DFT results

α-quartz SiO2 (P3221), vacancy of Si, net spin 1 μB at charge -3 and 0 μB at charge -4, in a metastable form at charge -3; r²SCAN (remark: an unsure charge correction; less sure for a partly filled level; such energies were too low in their lab check); classical (Franck-Condon) emission energy for radiative electron capture at charge -3 1.52 eV; vertical absorption energy for exciting an electron from the defect at charge -4 to the conduction band 3.03 eV; Eem for hole capture at q = -4 (vertical, if radiative) 3.58 eV; vertical excitation energy from the VBM to the defect level, initial charge state -3 5.09 eV
diamond-cubic germanium (Fd3̄m), substitutional S atom, overall spin moment 0 μB when the defect charge is +2, 1 μB when it is +1; HISS (remark: such values missed their lab check); classical (Franck-Condon) emission energy for radiative electron capture at charge +2 0.54 eV; vertical absorption energy for exciting an electron from the defect at charge +1 to the conduction band 0.59 eV; Eem for hole capture at q = +1 (vertical, if radiative) 0.47 eV; vertical excitation energy from the VBM to the defect level, initial charge state +2 0.53 eV
ferroelectric orthorhombic hafnium dioxide, Ta dopant on a Hf site, overall spin moment 0 μB when the defect charge is +1, 1 μB when it is 0; HISS (remark: such values missed their lab check); classical (Franck-Condon) emission energy for radiative electron capture at charge +1 0.79 eV; vertical absorption energy for exciting an electron from the defect at charge 0 to the conduction band 2.84 eV; Eem for hole capture at q = 0 (vertical, if radiative) 4.13 eV; vertical excitation energy from the VBM to the defect level, initial charge state +1 6.18 eV
β-trisilicon tetranitride, Cr dopant on a Si site, overall spin moment 1 μB when the defect charge is +1, 2 μB when it is 0; r²SCAN (remark: such energies were too low in their lab check); classical (Franck-Condon) emission energy for radiative electron capture at charge +1 4.02 eV; vertical excitation energy from the VBM to the defect level, initial charge state +1 0.97 eV
indium gallium zinc oxide (P2/m), Li dopant on a Zn site, ordered-cation model, N↑ − N↓ equivalent to 1 μB at q = 0 and 0 μB at q = -1; HSE06 (remark: such energies were too low in their lab check); classical (Franck-Condon) emission energy for radiative electron capture at charge 0 1.00 eV; vertical excitation energy from the VBM to the defect level, initial charge state 0 2.02 eV
4H-SiC (P63mc), Ca on Si's site, on the quasi-cubic site of Si, net spin 1 μB at charge +1 and 2 μB at charge 0; r²SCAN (remark: the spin is unsure; may be a broken-symmetry spin state; such energies were too low in their lab check); classical (Franck-Condon) emission energy for radiative electron capture at charge +1 2.16 eV; vertical absorption energy for exciting an electron from the defect at charge 0 to the conduction band 2.60 eV; vertical excitation energy from the VBM to the defect level, initial charge state +1 0.44 eV
w-aluminium nitride, Al-site vacancy complexed with an Y dopant on an Al site, overall spin moment 2 μB when the defect charge is -1, 1 μB when it is -2, metastable arrangement when it is -2; DD-r2SCAN (remark: such values missed their lab check); classical (Franck-Condon) emission energy for radiative electron capture at charge -1 2.80 eV; vertical absorption energy for exciting an electron from the defect at charge -2 to the conduction band 4.48 eV; Eem for hole capture at q = -2 (vertical, if radiative) 2.17 eV; vertical excitation energy from the VBM to the defect level, initial charge state -1 3.84 eV
diamond cubic elemental silicon (Fd3̄m), C interstitial defect complexed with a substitutional As atom, overall spin moment 0 μB when the defect charge is +1, 1 μB when it is 0, metastable arrangement when it is 0; r²SCAN (remark: such energies were too low in their lab check); classical (Franck-Condon) emission energy for radiative electron capture at charge +1 0.27 eV; vertical absorption energy for exciting an electron from the defect at charge 0 to the conduction band 0.45 eV; Eem for hole capture at q = 0 (vertical, if radiative) 0.33 eV; vertical excitation energy from the VBM to the defect level, initial charge state +1 0.51 eV
wurtzite GaN (P63mc), Pt on Ga's site, net spin 1 μB at charge +2 and 2 μB at charge +1; DD-r2SCAN (remark: such values missed their lab check); classical (Franck-Condon) emission energy for radiative electron capture at charge +2 2.56 eV; vertical absorption energy for exciting an electron from the defect at charge +1 to the conduction band 3.63 eV; Eem for hole capture at q = +1 (vertical, if radiative) 0.06 eV; vertical excitation energy from the VBM to the defect level, initial charge state +2 1.13 eV
monoclinic ZrO2 (P21/c), Hg on Zr's site, net spin 1 μB at charge -1 and 0 μB at charge -2; DD-r2SCAN (remark: one charge is never the lowest (negative U); such values missed their lab check); classical (Franck-Condon) emission energy for radiative electron capture at charge -1 3.34 eV; vertical absorption energy for exciting an electron from the defect at charge -2 to the conduction band 5.17 eV
C (Fd-3m), Hg on C's site, net spin 3 μB at charge +1 and 2 μB at charge 0; HISS (remark: the spin is unsure; such values missed their lab check); classical (Franck-Condon) emission energy for radiative electron capture at charge +1 3.82 eV; vertical absorption energy for exciting an electron from the defect at charge 0 to the conduction band 4.14 eV; Eem for hole capture at q = 0 (vertical, if radiative) 1.88 eV; vertical excitation energy from the VBM to the defect level, initial charge state +1 2.19 eV
β-Ga2O3 (C2/m), vacancy of Ga, on the Ga site with 4 O neighbours at a mean 1.84 Å, net spin 1 μB at charge 0 and 2 μB at charge -1, in a metastable form at charge 0; DD-r2SCAN (remark: one charge is never the lowest (negative U); may be a broken-symmetry spin state; the host also self-traps holes; such values missed their lab check); Eem for hole capture at q = -1 (vertical, if radiative) 0.63 eV; vertical excitation energy from the VBM to the defect level, initial charge state 0 3.48 eV